DFT results

Crystal & Symmetry & Functional & Remark & Result \\
\hline
magnesium chloride (0001) [P$\bar{3}$m1]/indium monoselenide (0001) [P6$_{3}$/mmc] junction, lattice match 2 & - & r2SCAN+rVV10 & - & work per unit area to separate the interface into two free surfaces 0.174 J/m2; shortest interatomic distance across the interface 3.54 Å; interfacial dipole -0.0517 eV \\
P63/mmc Mg(0001) on P4/mmm FePd(101) & - & r2SCAN+rVV10 & - & work per unit area to separate the interface into two free surfaces 2.57 J/m2; shortest interatomic distance across the interface 2.53 Å; work function of Mg minus that of FePd -0.884 eV \\
In0.5625Al0.125Ga0.3125As/In0.125Al0.875As on InP(001) & - & HSE06+SOC & - & ΔE$_{c}$ (In$_{0.125}$Al$_{0.875}$As relative to In$_{0.5625}$Al$_{0.125}$Ga$_{0.3125}$As) 0.625 eV; ΔE$_{v}$ (In$_{0.5625}$Al$_{0.125}$Ga$_{0.3125}$As relative to In$_{0.125}$Al$_{0.875}$As) 0.283 eV; calculated band gap E$_{g}$ of In$_{0.5625}$Al$_{0.125}$Ga$_{0.3125}$As 0.771 eV; calculated band gap E$_{g}$ of In$_{0.125}$Al$_{0.875}$As 1.68 eV \\
tantalum arsenide (001) [I4$_{1}$md]/strontium titanate (100) [Pm$\bar{3}$m] junction & - & r2SCAN+rVV10 & - & shortest interatomic distance across the interface 2.12 Å; interfacial dipole 0.301 eV \\
Pnma NaMgF3(010) on P63mc ZnO(11-20) & - & r2SCAN+rVV10 with HSE06 band edges & - & ΔE$_{v}$ (NaMgF$_{3}$ relative to ZnO) -3.52 eV; ΔE$_{c}$ (NaMgF$_{3}$ relative to ZnO) 3.57 eV \\
Pm-3m ScF3(110) on Fm-3m CeO2(110) & - & r2SCAN+rVV10 with HSE06 band edges & - & ΔE$_{v}$ (ScF$_{3}$ relative to CeO$_{2}$) -1.90 eV; ΔE$_{c}$ (ScF$_{3}$ relative to CeO$_{2}$) 3.41 eV \\
monolayer zirconium disulfide stacked on monolayer MoTeSe & - & r2SCAN+rVV10 with HSE06 band edges & this method failed a lab check: barrier for holes & ΔE$_{v}$ (MoTeSe relative to ZrS$_{2}$) 1.13 eV \\
interface of sodium antimonate with sodium niobate, (001) orientation, at the in-plane lattice constant of SrTiO$_{3}$ & - & a dielectric-dependent hybrid+SOC & - & ΔE$_{v}$ (NaSbO$_{3}$ relative to NaNbO$_{3}$) -0.585 eV; calculated band gap E$_{g}$ of NaSbO$_{3}$ 3.31 eV; calculated band gap E$_{g}$ of NaNbO$_{3}$ 3.48 eV \\
interface of germanium with Cd$_{0.125}$Mg$_{0.875}$S, (110) orientation, at the in-plane lattice constant of GaAs & - & HSE06+SOC & this method failed a lab check: barrier for electrons & ΔE$_{c}$ (Cd$_{0.125}$Mg$_{0.875}$S relative to Ge) 0.364 eV \\
1L MoSSe (S side down)/tin(100) & - & r2SCAN+rVV10 with HSE06 band edges & this method failed a lab check: a barrier's change between two contacts, against spectra & Schottky barrier height for electrons 0.367 eV; Schottky barrier height for holes 1.58 eV \\
molybdenum disulfide (0001) [R3m] with a gallium(II) sulfide (0001) [P6$_{3}$/mmc] overlayer & - & r2SCAN+rVV10 with HSE06 band edges & - & ΔE$_{v}$ (GaS relative to MoS$_{2}$) -0.426 eV; ΔE$_{c}$ (GaS relative to MoS$_{2}$) 0.441 eV \\
Be1 Ga4 Ge1 P8 Sn1 Zn1 & P-42m, #111 & DD-r2SCANH with spin-orbit coupling & - & energy by which the lowest direct gap exceeds the band gap with the DD-r2SCANH functional 0.08 eV \\